Calculated properties

Si-Si bond-breaking attack of OH⁻(aq) on the Si(SiH$_3$)F$_2$-SiH$_3$ cluster model of silicon, 1 M etchant, no further explicit water, associative path
functional: r2SCAN-D4/SMD//B3LYP-D4
remark: this method missed its lab check; with so few waters the separated reactants lie too high, so the etchant seems too reactive
Gibbs energy of the reactant complex relative to the separated reactants (25 °C): 14.9 kJ/mol
Gibbs energy of the first intermediate relative to the separated reactants (adduct, 25 °C): -112.5 kJ/mol
Gibbs energy of the second transition state relative to the separated reactants (Si-Si breaks, 25 °C): -77.5 kJ/mol
Gibbs energy of the second intermediate relative to the separated reactants (with the bond broken and a new group on the center, 25 °C): -95.4 kJ/mol
Gibbs energy of the product complex relative to the separated reactants (25 °C): -185.7 kJ/mol

H$_3$O⁺-assisted hydrolysis of In(OH)$_2$(H$_2$O)–AsH$_2$ (a cluster mimicking InAs) at the In–As bond in water, 6 more waters included explicitly, 1 mol dm⁻³ etchant, proceeds by hydrolysis
functional: r2SCAN-D4/SMD//B3LYP-D4
remark: this method missed its lab check; includes the metal's uptake of water; the metal may hold too few waters
Gibbs energy of the reactant complex relative to the separated reactants (25 °C): -55.8 kJ/mol
Gibbs energy of the first transition state relative to the separated reactants (3 H transfers, 25 °C): 24.6 kJ/mol
Gibbs energy of the intermediate relative to the separated reactants (with the bond whole and no new group other than water on the metal, 25 °C): -22.7 kJ/mol
Gibbs energy of the product complex relative to the separated reactants (25 °C): -18.5 kJ/mol

aqueous cleavage of the B-N bond of B(NH$_2$)$_2$-NHB(NH$_2$)$_2$ (a cluster model of boron nitride) by water, microsolvated by 3 additional waters, in pure water, associative channel
functional: ωB97M-V/C-PCM//B3LYP-D4
remark: this method missed its lab check
Gibbs energy of the reactant complex relative to the separated reactants (25 °C): 20.5 kJ/mol
Gibbs energy of the first transition state relative to the separated reactants (B-O forms, 25 °C): 107.8 kJ/mol
Gibbs energy of the first intermediate relative to the separated reactants (adduct, 25 °C): 23.8 kJ/mol
Gibbs energy of the second intermediate relative to the separated reactants (adduct, 25 °C): 61.3 kJ/mol
Gibbs energy of the third intermediate relative to the separated reactants (adduct, 25 °C): 54.6 kJ/mol
Gibbs energy of the fourth transition state relative to the separated reactants (B-N breaks, 25 °C): 45.6 kJ/mol

Si(CH$_2$CH$_2$CF$_3$)(OH)$_2$-OSiH$_3$ cluster (modelling a low-k film or a silane monolayer) undergoing Si-O bond cleavage by OH⁻ in water, 3 additional explicit water molecules, 1 M etchant, associative mechanism
functional: LC-ωPBE-D3(BJ)/SMD//B3LYP-D4
remark: this method missed its lab check
Gibbs energy of the reactant complex relative to the separated reactants (25 °C): 0.0 kJ/mol
Gibbs energy of the first transition state relative to the separated reactants (Si-O forms, 25 °C): 53.7 kJ/mol
Gibbs energy of the intermediate relative to the separated reactants (adduct, 25 °C): 27.0 kJ/mol
Gibbs energy of the second transition state relative to the separated reactants (Si-O breaks, 25 °C): 46.8 kJ/mol
Gibbs energy of the product complex relative to the separated reactants (25 °C): -4.1 kJ/mol

aqueous cleavage of the Si-B bond of SiH2(OH)-BH3⁻ (a cluster model of boron-doped silicon) by F⁻ with NH4⁺, reactants plus 3 explicit H2O, preformed etchant complex conc. 1 M, direct non-adduct route
functional: r2SCAN-D4/SMD//B3LYP-D4
remark: this method missed its lab check
Gibbs energy of the reactant complex relative to the separated reactants (25 °C): 18.2 kJ/mol
Gibbs energy of the first transition state relative to the separated reactants (2 H transfers, 25 °C): 108.4 kJ/mol
Gibbs energy of the first intermediate relative to the separated reactants (with the bond whole, 25 °C): 52.4 kJ/mol
Gibbs energy of the second transition state relative to the separated reactants (2 H transfers, 25 °C): 54.0 kJ/mol
Gibbs energy of the second intermediate relative to the separated reactants (with the bond whole, 25 °C): 42.4 kJ/mol
Gibbs energy of the third transition state relative to the separated reactants (Si-F forms and Si-B breaks, 25 °C): 52.2 kJ/mol

Si-H cleavage by OH⁻(aq) in SiH(OH)$_2$-H, 3 additional explicit water molecules, 1 M etchant, associative mechanism
functional: DLPNO-CCSD(T)/CBS//B3LYP-D4 plus ωB97M-V/SMD solvation
remark: this method missed its lab check
Gibbs energy of the reactant complex relative to the separated reactants (25 °C): -6.0 kJ/mol
Gibbs energy of the first transition state relative to the separated reactants (Si-O forms, 25 °C): 43.9 kJ/mol
Gibbs energy of the first intermediate relative to the separated reactants (adduct, 25 °C): 1.3 kJ/mol
Gibbs energy of the second transition state relative to the separated reactants (Si-H breaks, 25 °C): 38.3 kJ/mol
Gibbs energy of the second intermediate relative to the separated reactants (with the bond broken and a new group on the center, 25 °C): 8.1 kJ/mol
Gibbs energy of the third transition state relative to the separated reactants (H transfer, 25 °C): 11.7 kJ/mol

aqueous cleavage of the Ge-Ge bond of GeH3-GeH3 (a cluster model of germanium) by F⁻ with NH4⁺, reactants plus 3 explicit H2O, preformed etchant complex conc. 1 M, direct non-adduct route
functional: LC-ωPBE-D3(BJ)/SMD//B3LYP-D4
remark: this method missed its lab check
Gibbs energy of the reactant complex relative to the separated reactants (25 °C): 28.5 kJ/mol
Gibbs energy of the first intermediate relative to the separated reactants (with the bond broken and a new group on the center, 25 °C): 154.3 kJ/mol
Gibbs energy of the second intermediate relative to the separated reactants (with the bond broken and a new group on the center, 25 °C): 155.1 kJ/mol
Gibbs energy of the third transition state relative to the separated reactants (H transfer, 25 °C): 161.7 kJ/mol
Gibbs energy of the product complex relative to the separated reactants (25 °C): 65.0 kJ/mol

aqueous cleavage of the Ge-Si bond of GeH2-Si on an edge of a ten-atom cage cut from silicon and capped with H, as on a (100) face, with Si elsewhere (a cluster model of SiGe) by OH⁻, reactants plus 3 explicit H2O, etchant conc. 1 M, direct non-adduct route
functional: ωB97M-V/SMD//B3LYP-D4
remark: this method missed its lab check
Gibbs energy of the reactant complex relative to the separated reactants (25 °C): 30.1 kJ/mol
Gibbs energy of the intermediate relative to the separated reactants (with the bond broken and a new group on the center, 25 °C): 82.5 kJ/mol
Gibbs energy of the second transition state relative to the separated reactants (H transfer, 25 °C): 116.3 kJ/mol
Gibbs energy of the product complex relative to the separated reactants (25 °C): 46.7 kJ/mol

reaction in which the HF$_2$⁻ anion, accompanied by the NH$_4$⁺ cation, splits the Si–O bond of Si(CH$_3$)(OH)$_2$–OSi(OH)$_3$ (a cluster model of a low-permittivity organosilicate) in water, associative reaction path, 1 M etchant as a preformed complex, 3 added explicit waters
functional: ωB97M-V/C-PCM//B3LYP-D4
remark: this method missed its lab check
Gibbs energy of the reactant complex relative to the separated reactants (25 °C): -0.3 kJ/mol
Gibbs energy of the first transition state relative to the separated reactants (Si-F forms and 2 H transfers, 25 °C): 60.7 kJ/mol
Gibbs energy of the first intermediate relative to the separated reactants (adduct, 25 °C): 30.6 kJ/mol
Gibbs energy of the second transition state relative to the separated reactants (H transfer, 25 °C): 50.8 kJ/mol
Gibbs energy of the second intermediate relative to the separated reactants (adduct, 25 °C): 44.0 kJ/mol
Gibbs energy of the third transition state relative to the separated reactants (H transfer, 25 °C): 52.8 kJ/mol

attack of H$_3$PO$_4$(aq) that breaks the Si–N bond of Si(OH)$_3$-NH$_2$ (a cluster representing silicon nitride), 1 M etchant, no further explicit water, associative path
functional: DLPNO-CCSD(T)/CBS//B3LYP-D4 plus ωB97M-V/SMD solvation
remark: this method missed its lab check
Gibbs energy of the reactant complex relative to the separated reactants (25 °C): -13.8 kJ/mol
Gibbs energy of the first transition state relative to the separated reactants (Si-O forms, 25 °C): -4.3 kJ/mol
Gibbs energy of the intermediate relative to the separated reactants (adduct, 25 °C): -42.4 kJ/mol
Gibbs energy of the second transition state relative to the separated reactants (Si-N breaks, 25 °C): -19.8 kJ/mol
Gibbs energy of the product complex relative to the separated reactants (25 °C): -80.6 kJ/mol

H$_3$PO$_4$-aided breaking of the Si-Si bond by H2O under aqueous conditions in silicon modeled as the cluster SiH(OH)$_2$-SiH$_3$, reactants plus 3 explicit H2O, etchant conc. 1 M, direct non-adduct route
functional: ωB97M-V/C-PCM//B3LYP-D4
remark: this method missed its lab check
Gibbs energy of the reactant complex relative to the separated reactants (25 °C): 21.2 kJ/mol
Gibbs energy of the transition state relative to the separated reactants (Si-O forms, Si-Si breaks and 2 H transfers, 25 °C): 102.6 kJ/mol
Gibbs energy of the product complex relative to the separated reactants (25 °C): -97.6 kJ/mol

Ge(OH)F$_2$-OSiH$_3$ + OH⁻ reaction (aqueous, Ge-O cleavage, SiGe oxide cluster model), 3 additional explicit water molecules, 1 M etchant, associative mechanism
functional: LC-ωPBE-D3(BJ)/SMD//B3LYP-D4
remark: this method missed its lab check
Gibbs energy of the reactant complex relative to the separated reactants (25 °C): -21.9 kJ/mol
Gibbs energy of the first transition state relative to the separated reactants (Ge-O forms, 25 °C): -9.7 kJ/mol
Gibbs energy of the first intermediate relative to the separated reactants (adduct, 25 °C): -15.4 kJ/mol
Gibbs energy of the second transition state relative to the separated reactants (2 H transfers, 25 °C): -11.4 kJ/mol
Gibbs energy of the second intermediate relative to the separated reactants (adduct, 25 °C): -87.8 kJ/mol
Gibbs energy of the third transition state relative to the separated reactants (Ge-O forms, 25 °C): -57.6 kJ/mol

Si–O bond scission of Si(CH$_3$)$_2$–O by aqueous H$_3$PO$_4$ in cyclic Si(CH$_3$)$_2$O(SiH$_2$O)$_2$ (cluster model for a low-dielectric-constant organosilicate), reactants plus 3 explicit H2O, etchant conc. 1 M, direct non-adduct route
functional: LC-ωPBE-D3(BJ)/SMD//B3LYP-D4
remark: this method missed its lab check
Gibbs energy of the reactant complex relative to the separated reactants (25 °C): 28.1 kJ/mol
Gibbs energy of the transition state relative to the separated reactants (Si-O forms, Si-O breaks and 3 H transfers, 25 °C): 94.2 kJ/mol
Gibbs energy of the product complex relative to the separated reactants (25 °C): 3.7 kJ/mol

wet-etch step in which aqueous H$_2$O$_2$ breaks the In-O bond of the In$_2$O$_3$ cluster model In(OH)$_2$(H$_2$O)-OIn(OH)$_2$(H$_2$O) while keeping its own O-O bond, 3 additional explicit waters, etchant concentration 1 mol/L, via initial coordination of the entering group to the metal
functional: ωB97M-V/SMD//B3LYP-D4
remark: this method missed its lab check; includes the metal's uptake of water; the metal may hold too few waters; forms with a further bridge, which can be much lower, were left out
Gibbs energy of the reactant complex relative to the separated reactants (25 °C): -50.1 kJ/mol
Gibbs energy of the first transition state relative to the separated reactants (In-O forms and H transfer, 25 °C): -26.1 kJ/mol
Gibbs energy of the intermediate relative to the separated reactants (with the bond whole and a new group other than water on the metal, 25 °C): -53.0 kJ/mol
Gibbs energy of the second transition state relative to the separated reactants (In-O breaks, 25 °C): -14.6 kJ/mol
Gibbs energy of the product complex relative to the separated reactants (25 °C): -22.9 kJ/mol

the aqueous cleavage of the Ge-O bond of Ge(OH)3-OSiH3 (a cluster model of SiGe's oxide) by HF, 1 further explicit water, etchant at 1 mol/L, associative path
functional: PBE0-D3(BJ)/SMD//B3LYP-D4
remark: this method missed its lab check
Gibbs energy of the reactant complex relative to the separated reactants (25 °C): 19.2 kJ/mol
Gibbs energy of the first transition state relative to the separated reactants (Ge-F forms and 2 H transfers, 25 °C): 48.4 kJ/mol
Gibbs energy of the second transition state relative to the separated reactants (2 H transfers, 25 °C): 42.5 kJ/mol
Gibbs energy of the second intermediate relative to the separated reactants (adduct, 25 °C): 25.5 kJ/mol
Gibbs energy of the third transition state relative to the separated reactants (Ge-O breaks, 25 °C): 29.9 kJ/mol
Gibbs energy of the product complex relative to the separated reactants (25 °C): 16.9 kJ/mol

the aqueous cleavage of the Si-O bond of SiF3-OAl(OH)3⁻ (a cluster model of a silicate of Al) by H3PO4, 3 further explicit waters, etchant at 1 mol/L, associative path
functional: PBE0-D3(BJ)/SMD//B3LYP-D4
remark: this method missed its lab check; includes the metal's uptake of water; the metal may hold too few waters; forms with a further bridge, which can be much lower, were left out
Gibbs energy of the reactant complex relative to the separated reactants (25 °C): -18.6 kJ/mol
Gibbs energy of the first transition state relative to the separated reactants (Si-O forms, 25 °C): 13.7 kJ/mol
Gibbs energy of the first intermediate relative to the separated reactants (adduct, 25 °C): 4.9 kJ/mol
Gibbs energy of the second intermediate relative to the separated reactants (adduct, 25 °C): 13.8 kJ/mol
Gibbs energy of the third transition state relative to the separated reactants (Si-O forms, 25 °C): 18.4 kJ/mol
Gibbs energy of the third intermediate relative to the separated reactants (adduct, 25 °C): -5.0 kJ/mol